Holes in vacancy-ordered double perovskite Cs2PtCl6 (Fm-3m) was studied in HSE06+SOC (remark: The holes are so heavy that they may hop rather than move in bands, which the calculation assumes), where its Seebeck coefficient at 300 K (doping 1e+18 per cm³) equals 746 μV/K, its Seebeck coefficient at 300 K (doping 1e+19 per cm³) equals 548 μV/K, its Seebeck coefficient at 300 K (doping 1e+20 per cm³) equals 350 μV/K and its Seebeck coefficient at 300 K (doping 1e+21 per cm³) equals 150 μV/K. Free carriers (electrons) in orthorhombic InNbB2O6 (Pmn2_1) was studied in HSE06+SOC, where its Seebeck coefficient at 300 K (doping 1e+18 per cm³) equals -481 μV/K, its Seebeck coefficient at 300 K (doping 1e+19 per cm³) equals -286 μV/K, its Seebeck coefficient at 300 K (doping 1e+20 per cm³) equals -120 μV/K and its Seebeck coefficient at 300 K (doping 1e+21 per cm³) equals -64 μV/K. Electrons in MgHgTe2 (R3m) was studied in r2SCAN+SOC (remark: The undoped crystal's own electrons and holes change the coefficient by 10 μV/K or more up to 10¹⁸ per cm³ at 900 K, and the second set's often at heavier doping and lower temperature too. Those values hang on the gap, and on giving electrons and holes the same relaxation time. r2SCAN usually makes a gap too narrow. HSE06 gives these bands a gap of 0.74 eV), where its Seebeck coefficient at 300 K (doping 1e+18 per cm³) equals -163 μV/K and its Seebeck coefficient at 300 K (doping 1e+19 per cm³) equals -53 μV/K. Within HSE06, holes in the valence band of hexagonal PrAuGe (P6_3mc) is found to have a Seebeck coefficient at 300 K (doping 1e+18 per cm³) of -10 μV/K, a Seebeck coefficient at 300 K (doping 1e+19 per cm³) of -10 μV/K, a Seebeck coefficient at 300 K (doping 1e+20 per cm³) of -9 μV/K and a Seebeck coefficient at 300 K (doping 1e+21 per cm³) of 11 μV/K. Within HSE06, holes in the valence band of PuBr3-type NdBr3 is found to have a Seebeck coefficient at 300 K (doping 1e+18 per cm³) of 532 μV/K, a Seebeck coefficient at 300 K (doping 1e+19 per cm³) of 335 μV/K, a Seebeck coefficient at 300 K (doping 1e+20 per cm³) of 153 μV/K and a Seebeck coefficient at 300 K (doping 1e+21 per cm³) of 45 μV/K. Within r2SCAN+SOC, holes in the valence band of triclinic Ag9BS6 (P1) (remark: The undoped crystal's own electrons and holes change the coefficient by 10 μV/K or more up to 10¹⁸ per cm³ at 600 K and up to 10¹⁹ at 900 K, and the second set's often at heavier doping and lower temperature too. Those values, of which some even have their sign reversed, hang on the gap, and on giving electrons and holes the same relaxation time. r2SCAN usually makes a gap too narrow. HSE06 gives these bands a gap of 1.17 eV) is found to have a Seebeck coefficient at 300 K (doping 1e+18 per cm³) of 614 μV/K, a Seebeck coefficient at 300 K (doping 1e+19 per cm³) of 418 μV/K, a Seebeck coefficient at 300 K (doping 1e+20 per cm³) of 232 μV/K and a Seebeck coefficient at 300 K (doping 1e+21 per cm³) of 94 μV/K. Free carriers (electrons) in rhombohedral Ag3MoO3F3 (R3) was studied in HSE06+SOC, where its Seebeck coefficient at 300 K (doping 1e+18 per cm³) equals -611 μV/K, its Seebeck coefficient at 300 K (doping 1e+19 per cm³) equals -413 μV/K, its Seebeck coefficient at 300 K (doping 1e+20 per cm³) equals -218 μV/K and its Seebeck coefficient at 300 K (doping 1e+21 per cm³) equals -51 μV/K. Within HSE06+SOC, free carriers (electrons) in orthorhombic SrCa3Sn2 (Pmc2_1) is found to have a Seebeck coefficient at 300 K (doping 1e+18 per cm³) of -397 μV/K, a Seebeck coefficient at 300 K (doping 1e+19 per cm³) of -220 μV/K, a Seebeck coefficient at 300 K (doping 1e+20 per cm³) of -109 μV/K and a Seebeck coefficient at 300 K (doping 1e+21 per cm³) of -42 μV/K. Within HSE06+SOC, free carriers (electrons) in monoclinic Mg2Si2AsP3 (C2) is found to have a Seebeck coefficient at 300 K (doping 1e+18 per cm³) of -356 μV/K, a Seebeck coefficient at 300 K (doping 1e+19 per cm³) of -171 μV/K and a Seebeck coefficient at 300 K (doping 1e+20 per cm³) of -51 μV/K. Electrons in Cu2ZnSnTe3Se (Cm) was studied in HSE06+SOC, where its Seebeck coefficient at 300 K (doping 1e+18 per cm³) equals -299 μV/K, its Seebeck coefficient at 300 K (doping 1e+19 per cm³) equals -127 μV/K and its Seebeck coefficient at 300 K (doping 1e+20 per cm³) equals -51 μV/K. Free carriers (electrons) in rhombohedral MoTeO6 (R-3) was studied in r2SCAN+SOC, where its Seebeck coefficient at 300 K (doping 1e+18 per cm³) equals -554 μV/K, its Seebeck coefficient at 300 K (doping 1e+19 per cm³) equals -357 μV/K, its Seebeck coefficient at 300 K (doping 1e+20 per cm³) equals -172 μV/K and its Seebeck coefficient at 300 K (doping 1e+21 per cm³) equals -52 μV/K. Free carriers (electrons) in rhombohedral NaAsF6 (R-3) was studied in HSE06+SOC, where its Seebeck coefficient at 300 K (doping 1e+18 per cm³) equals -476 μV/K, its Seebeck coefficient at 300 K (doping 1e+19 per cm³) equals -281 μV/K, its Seebeck coefficient at 300 K (doping 1e+20 per cm³) equals -111 μV/K and its Seebeck coefficient at 300 K (doping 1e+21 per cm³) equals -27 μV/K.